First-principles data

compound, space group, system, theory, remark, result
α-tantalum, -, substitutional yttrium, r2SCAN meta-GGA, the same calculation in PBEsol missed its lab check, isotropic elastic dipole (positive for lattice expansion) 10.6 eV
bcc iron, -, substitutional tantalum, RPBE, this method missed its lab check, isotropic elastic dipole (positive for lattice expansion) 8.8 eV
diamond-cubic germanium, -, "substitutional rhodium, lowest-energy configuration for each charge state", HSE06 hybrid DFT, -, "principal value of the isotropic elastic dipole tensor, P, for q = +1 and E_F = E_VBM (positive = expansive) -1.8 eV"
zinc-blende ZnS, "F-43m, cubic", "substitutional titanium impurity at the zinc site, lowest-energy configuration for each charge state", DD-r²SCAN, not checked against measurements, "principal value of the isotropic elastic dipole tensor, P, for q = +2 and E_F = E_VBM (positive = expansive) 6.6 eV"